Calculated properties

At the rev-vdW-DF2 level, C2H6Cl5SeTa (Cmc21) (remark: doubtful) shows a m_e* of 5.15 m_0.
At the HSE06+D3(BJ) level, AuNbS3 (P21/m) (remark: doubtful: it includes the strain energy of another functional's geometry) shows a formation energy of -0.71 eV per atom.
At the r2SCAN meta-GGA level, Zn2Mg2S3Se (R3m) shows a formation energy of -1.27 eV per atom.
According to OFR2, Ge7Si2C3 (Cm) (remark: doubtful: it includes the strain energy of another functional's geometry) has a formation energy of 0.40 eV per atom.
According to HSE06 hybrid DFT, α-cristobalite GeO2 (-1.6% uniaxial strain along [110]) has a m_e* of 0.44 m_0.
According to DFT (PBEsol), Li4BaSe3 (Cmcm) has a hole effective mass m_h* harmonically averaged over directions of 0.665 m_0.
At the WC level, RuP4 (C2221) shows a m_e* of 0.32 m_0.
According to DFT (PBEsol), AuTlSe (Cmcm) has a m_e* of 0.21 m_0.
At the r2SCAN meta-GGA level, Cu3AlTe4 (I-42m) (-1% uniaxial strain along [001]) shows a V/N of 26.1 Å³ per atom.
At the r2SCAN meta-GGA level, CuC2N3 (Pnma) (remark: doubtful) shows a formation energy of 0.28 eV per atom.
At the r2SCAN meta-GGA level, Pt3Ta (I4/mmm) shows a lowest optical phonon frequency at Γ (imaginary shown as negative) of 73.02 cm⁻¹.
According to HSE12s, Al2TiTa2W3 (Pm) has a density of states within about 0.2 eV of the Fermi energy of 0.682 states/eV per atom.
According to DFT (PBEsol), MgMnCu4Zn2 (P4/mmm) (-3% biaxial strain in the (100) plane) has a density of states within about 0.4 eV of the Fermi energy of 0.365 states/eV per atom, a maximum atom-resolved spin moment of 3.302 Bohr magnetons, an E_strain of 18.72 meV atom⁻¹ and a direction-averaged in-plane stress σ_ip (positive for tension) of -8.011 GPa.
At the r2SCAN+rVV10 level, HgBr (I4/mmm) (on the lattice of HgCl) shows a theoretical direct band gap of 2.740 eV.
According to HSE06 hybrid DFT, NbHf2Se3Te3 (P3m1) (+2% biaxial strain in the (0001) plane) has a theoretical band gap of 0.00 eV.
According to DFT (PBEsol), monoclinic Y2O3 (C2/m) (remark: doubtful) has a hole effective mass m_h* harmonically averaged over directions of 1.267 m_0.
At the PBEsol+DMFT level, Pt3NiMgS5O3 (Cm) shows a largest lasting magnetic moment of any d shell in the paramagnetic regime of 1.702 Bohr magnetons and a largest unscreened (instantaneous) d-shell local moment of 1.798 Bohr magnetons.
At the LDA (VWN) level, Ga2Ir2Ge (P-3m1) shows a density of states within about 0.2 eV of the Fermi energy of 0.358 states/eV per atom.
According to PET-MAD-S 1.6+D3(BJ) (machine-learned potential), cubic ZnO2 (-1.5% uniaxial strain along [111]) has an E_strain of 1.197 meV atom⁻¹ and a uniaxial stress σ (positive in tension) of -2.605 GPa.
At the DFT-LDA level, Ga2CoTa (Cmcm) shows a density of states within about 0.2 eV of the Fermi energy of 0.510 states/eV per atom.
According to DFT (PBEsol), MoCuO4 (Cmcm) (+2.4% uniaxial strain along [100]) has a theoretical band gap of 0.00 eV.
At the r2SCAN0 level, TiHf3S2Se6 (P3m1) shows a theoretical direct band gap of 1.690 eV.
According to DFT (PBEsol), Tl2WOF5 (I4mm) has a formation energy of -2.10 eV per atom.
According to r2SCAN meta-GGA, HfSi5CGe5 (P3m1) has a theoretical density of 4.709 g/cm^3, a mean nearest-neighbour (NN) spacing of 2.295 Å, a lattice parameter a of 3.811 Å, a lattice constant c of 19.46 Å and an average distance from the Hf site to its 4 nearest neighbors of 2.599 Å.